The (010) surface of SiV (No. 38) (d<sub>slab</sub> = 6.0 Å) was studied in revPBE, where its density of states within about 0.2 eV of the Fermi level equals 0.702 states/eV per atom.
Within DFT-PBE, the (010) surface of Cr<sub>3</sub>STi<sub>3</sub> (No. 8) (d<sub>slab</sub> = 11.4 Å) (remark: doubtful) is found to have a density of states within about 0.2 eV of the Fermi level of 0.971 states/eV per atom.
The (10-11) surface of In (No. 166) (d<sub>slab</sub> = 8.6 Å) was studied in DFT-PBE (remark: doubtful), where its density of states within about 0.2 eV of the Fermi level equals 0.504 states/eV per atom.
Within DFT-PBE, the (010) surface of AuCuSn2 (Imm2) (5.2 Å film) is found to have a density of states within about 0.2 eV of the Fermi level of 0.592 states/eV per atom.